Simulation summary

crystal; case; method; remark; shortest edge of the pseudocubic cell [Å]; middle edge of the pseudocubic cell [Å]; longest edge of the pseudocubic cell [Å]
monoclinic-phase Hf0.5Zr0.5O2 (P21/c) with 3.12% of anion sites occupied by N and 3.12% by F; fully relaxed Hf16Zr16O60N2F2 supercell, one special quasi-random structure; DFT (PBEsol); not checked against measurements; 5.130; 5.187; 5.298
Hf0.5Zr0.5O2 in the tetragonal P42/nmc phase with 6.25% magnesium and 12.5% niobium substitution on the cation sublattice; fully relaxed Hf13Zr13Nb4Mg2O64 supercell, one special quasi-random structure; hybrid DFT (HSE06); "not checked against measurements; the tetragonal cell is distorted, and is tetragonal only on average"; 5.049; 5.069; 5.230
terbium-doped tetragonal HfO2 (space group P42/nmc) with Tb on 18.8% of its cation sites and compensating vacancies on 4.69% of its O sites; fully relaxed Hf26Tb6O61 supercell, one special quasi-random structure; DFT (LDA); "not checked against measurements; the tetragonal cell is distorted, and is tetragonal only on average; nearer to cubic than to tetragonal"; 5.076; 5.078; 5.079
Ti-alloyed polar Pca2₁ Hf0.5Zr0.5O2 with Ti on 12.5% of cation sites; polar-phase (111) in-plane lattice, ε∥ = +2%, this phase in its lowest-energy epitaxial orientation, single quasirandom Hf14Zr14Ti4O64 supercell; DFT (PBEsol); not checked against measurements; 5.022; 5.060; 5.301
orthorhombic antipolar HfO2 (space group No. 61, Pbca) containing lanthanum on 12.5% of its cation sites and charge-balancing oxygen vacancies on 3.12% of its O sites; polar-phase (001) in-plane lattice, ε∥ = 0%, this phase in its lowest-energy epitaxial orientation, single quasirandom Hf28La4O62 supercell; r2SCAN+rVV10; not checked against measurements; 5.094; 5.134; 5.269
HfO2 in the tetragonal P42/nmc phase with 3.12% lanthanum and 3.12% phosphorus substitution on the cation sublattice; fully relaxed Hf30LaPO64 supercell, one special quasi-random structure; DFT (r2SCAN); "not checked against measurements; the tetragonal cell is distorted, and is tetragonal only on average"; 5.083; 5.088; 5.221
orthorhombic ZrO2 (space group Pbca, antipolar); film constrained in plane to the (101) net of the polar phase, biaxially strained by 0%, in its own energetically favored orientation; DFT (LDA); not checked against measurements; 5.016; 5.026; 5.203
Y-substituted m-phase Hf0.75Zr0.25O2 (P21/c) with an Y cation fraction of 12.5% and a compensating O-vacancy fraction of 3.12%; fully relaxed Hf21Zr7Y4O62 supercell, one special quasi-random structure; DFT (r2SCAN); -; 5.171; 5.211; 5.330
lutetium-doped tetragonal HfO2 (space group P42/nmc) with Lu on 6.25% of its cation sites and compensating vacancies on 1.56% of its O sites; polar-phase (111) in-plane lattice, ε∥ = +2%, this phase in its lowest-energy epitaxial orientation, single quasirandom Hf30Lu2O63 supercell; r2SCAN+rVV10; "not checked against measurements; the tetragonal cell is distorted, and is tetragonal only on average"; 5.085; 5.099; 5.198
antipolar orthorhombic (Pbca) HfO2 with La on 6.25% of the cation sites and compensating vacancies on 1.56% of the O sites; clamped to the polar phase's (001) plane at -1% biaxial strain, in its own lowest orientation, one quasi-random Hf30La2O63 cell; DFT (PBEsol); not checked against measurements; 4.993; 5.114; 5.206
tetragonal (P42/nmc) ZrO2 with Y on 3.12% of the cation sites, Gd on 3.12% of the cation sites and compensating vacancies on 1.56% of the O sites; stress-free, one quasi-random Zr30YGdO63 cell; DFT (LDA); not checked against measurements; 5.048; 5.057; 5.098
Zn-doped polar orthorhombic Hf0.5Zr0.5O2 (Pca2₁) with Zn on 3.12% of cation sites and charge-compensating vacancies on 1.56% of O sites; polar-phase (001) in-plane lattice, ε∥ = 0%, this phase in its lowest-energy epitaxial orientation, single quasirandom Zr16Hf15ZnO63 supercell; r2SCAN+rVV10; not checked against measurements; 5.038; 5.076; 5.243
orthorhombic antipolar HfO2 (space group No. 61, Pbca) containing strontium on 3.12% of its cation sites and charge-balancing oxygen vacancies on 1.56% of its O sites; polar-phase (001) in-plane lattice, ε∥ = +2%, this phase in its lowest-energy epitaxial orientation, single quasirandom Hf31SrO63 supercell; DFT (PBEsol); not checked against measurements; 4.931; 5.123; 5.345
antipolar orthorhombic (Pbca) ZrO2 with Ba on 6.25% of the cation sites and Mo on 6.25% of the cation sites; stress-free, one quasi-random Zr28Ba2Mo2O64 cell; DFT (LDA); not checked against measurements; 5.037; 5.075; 5.226
tetragonal polymorph of Hf0.75Zr0.25O2 (P42/nmc) with germanium replacing 3.12% of the host cations; fully relaxed Hf23Zr8GeO64 supercell, one special quasi-random structure; DFT (r2SCAN); not checked against measurements; 5.062; 5.062; 5.211
orthorhombic antipolar Hf0.75Zr0.25O2 (space group No. 61, Pbca) containing gallium on 12.5% of its cation sites and charge-balancing oxygen vacancies on 3.12% of its O sites; fully relaxed Hf21Zr7Ga4O62 supercell, one special quasi-random structure; DFT (PBEsol); not checked against measurements; 4.987; 5.038; 5.184